Within DFT-r2SCAN, In1 La1 Pt2 [Amm2] is found to have a unscreened plasma energy of free electrons of 3.88 eV, a least unscreened plasma energy over polarisations of 1.82 eV, a lowest plasmon of 10.94 eV, a sunlight absorbed by an opaque piece of 44 %, a daylight through a 10 nm film of 27 % and a width of hyperbolic range of 0.10 eV.
Within DFT-r2SCAN, Ru2HfSi [Cmcm] is found to have a unscreened plasma energy of free electrons of 3.14 eV, a least unscreened plasma energy over polarisations of 2.91 eV, a lowest plasmon of 22.33 eV, a sunlight absorbed by an opaque piece of 49 %, a daylight through a 10 nm film of 18 % and a width of hyperbolic range of 0.00 eV.
Ga1 Ni8 Y3 [R3m] was studied in DFT-r2SCAN, where its unscreened plasma energy of free electrons equals 2.63 eV, its least unscreened plasma energy over polarisations equals 2.37 eV, its lowest plasmon equals 13.77 eV, its plasmonic quality −ε1/ε2 at 633 nm equals 0.15, its sunlight absorbed by an opaque piece equals 40 % and its daylight through a 10 nm film equals 23 %.
Fe4 Ir1 Zr5 [P4/mmm] was studied in DFT-r2SCAN, where its unscreened plasma energy of free electrons equals 4.09 eV, its least unscreened plasma energy over polarisations equals 2.27 eV, its lowest plasmon equals 15.58 eV, its sunlight absorbed by an opaque piece equals 43 %, its daylight through a 10 nm film equals 24 % and its width of hyperbolic range equals 0.00 eV.
Au2 Ba1 In5 [C2/m] was studied in DFT-r2SCAN, where its unscreened plasma energy of free electrons equals 4.56 eV, its least unscreened plasma energy over polarisations equals 4.06 eV, its lowest plasmon equals 10.69 eV, its plasmonic quality −ε1/ε2 at 633 nm equals 0.57, its sunlight absorbed by an opaque piece equals 31 % and its daylight through a 10 nm film equals 18 %.
Within DFT-r2SCAN, Mg2 Zn1 Zr1 [Pmmm] is found to have a unscreened plasma energy of free electrons of 3.84 eV, a least unscreened plasma energy over polarisations of 2.88 eV, a lowest plasmon of 13.37 eV, a plasmonic quality −ε1/ε2 at 633 nm of 0.01, a sunlight absorbed by an opaque piece of 45 % and a daylight through a 10 nm film of 34 %.
Within r2SCAN+rVV10, Bi2 P1 Sr2 Y2 [I4/mmm] is found to have a unscreened plasma energy of free electrons of 2.37 eV, a least unscreened plasma energy over polarisations of 1.01 eV, a lowest plasmon of 12.62 eV, a sunlight absorbed by an opaque piece of 64 %, a daylight through a 10 nm film of 41 % and a width of hyperbolic range of 0.00 eV.
As1 P2 Sc3 [P-3m1] was studied in DFT-r2SCAN, where its unscreened plasma energy of free electrons equals 2.70 eV, its lowest plasmon equals 0.64 eV, its width of clear window above plasmon equals 0.00 eV, its sunlight absorbed by an opaque piece equals 58 %, its daylight through a 10 nm film equals 31 % and its width of hyperbolic range equals 0.00 eV.
Ba4Ir3Ag [Pm] was studied in DFT-r2SCAN, where its unscreened plasma energy of free electrons equals 1.60 eV, its least unscreened plasma energy over polarisations equals 0.94 eV, its lowest plasmon equals 9.35 eV, its sunlight absorbed by an opaque piece equals 53 %, its daylight through a 10 nm film equals 29 % and its width of hyperbolic range equals 0.00 eV.
Within DFT-r2SCAN, C2 Ge1 In1 Ti4 [P-6m2] is found to have a unscreened plasma energy of free electrons of 3.61 eV, a least unscreened plasma energy over polarisations of 2.62 eV, a lowest plasmon of 16.00 eV, a sunlight absorbed by an opaque piece of 47 %, a daylight through a 10 nm film of 25 % and a width of hyperbolic range of 0.00 eV.
Cu1 Rh1 Sr2 Zn6 [Fm-3m] was studied in DFT-r2SCAN, where its unscreened plasma energy of free electrons equals 3.51 eV, its lowest plasmon equals 11.31 eV, its sunlight absorbed by an opaque piece equals 49 %, its daylight through a 10 nm film equals 31 % and its mean interband ε2 from 800 to 2500 nm equals 23.
N1 Ru1 V2 [R3m] was studied in DFT-r2SCAN, where its unscreened plasma energy of free electrons equals 4.05 eV, its least unscreened plasma energy over polarisations equals 3.61 eV, its lowest plasmon equals 12.23 eV, its plasmonic quality −ε1/ε2 at 633 nm equals 0.14, its sunlight absorbed by an opaque piece equals 33 % and its daylight through a 10 nm film equals 8 %.